DFT results

According to PBEsol with the coupling to phonons, orthorhombic LiNb<sub>2</sub>N<sub>3</sub> (Immm, No. 71) has a γ of 8.80 mJ/(mol K²). According to r²SCAN+rVV10, from the optical spectrum, cubic BaSrBi<sub>6</sub> (Fm-3m, No. 225) has a free-carrier plasma frequency ω<sub>p</sub> of 6.40 eV. According to r2SCAN, rhombohedral MoB<sub>2</sub>C (R-3m, No. 166) has a net magnetization of 0.00 μ_B/atom. According to PBEsol, NbFeP (Pnma) has a lowest optical phonon frequency ω<sub>opt</sub>(Γ) of 148 1/cm, an ω<sub>max</sub>(Γ) without LO-TO splitting of 442 1/cm and an RMS phonon frequency of 294 1/cm. At the r2SCAN level, tetragonal Li<sub>4</sub>MgPdHg<sub>2</sub> (I4/mmm, No. 139) shows a volume of 16.3 Å³/atom. According to r2SCAN, Rb7CaLu6F27 (R3) has an optical dielectric constant of 2.13, a lowest optical phonon frequency ω<sub>opt</sub>(Γ) of 15 1/cm and a highest optical phonon frequency for q → 0 including the nonanalytic term of 533 1/cm. According to r²SCAN+rVV10, rhombohedral GeSe (R3m) has a static ε<sub>r</sub> of 59.5. According to r²SCAN+D3, trigonal SrCd<sub>2</sub>Br<sub>3</sub>Cl<sub>3</sub> (P31m, No. 157) has a mass per unit volume of 4.17 g/cm³ and a signed distance to the hull of all other phases (positive above) of 52 meV per atom. At the HSE06 with spin-orbit coupling level, CsBi3O4I2 (Amm2) shows a Rashba parameter at the valence band maximum (HSE06) of 0.16 eV Å, a HSE06-calculated overall uniaxial share of spin polarisation at the conduction band edge of 51 %, a direct–fundamental bandgap difference ΔE<sub>g</sub> in HSE06 with SOC of 0.23 eV, an overall single-axis fraction of the VBM spin texture (HSE06) of 89 % and a valley splitting at the valence band maximum (HSE06) of 0.000 meV. At the r2SCAN level, hexagonal Na<sub>3</sub>As (P6<sub>3</sub>/mmc, No. 194) shows a calculated E<sub>P</sub> at the smallest direct gap of 4.33 eV and a calculated absorption onset offset E<sub>onset</sub> − E<sub>g</sub> of 0.09 eV. At the r²SCAN+rVV10 level, orthorhombic NaIn<sub>3</sub>Se<sub>3</sub> (Pnnm, No. 58) shows a mass per unit volume of 5.38 g/cm³, a signed distance to the hull of all other phases (positive above) of 3 meV per atom and a cohesive energy (E<sub>coh</sub>) of 3.22 eV per atom. According to r²SCAN with independent particles and HSE06's gap, where absorption reaches 1 per μm, clinopyroxene CaZnGe<sub>2</sub>O<sub>6</sub> (remark: by direct transitions alone, 0.51 eV above the indirect gap) has an E(α = 1 μm⁻¹) of 5.02 eV.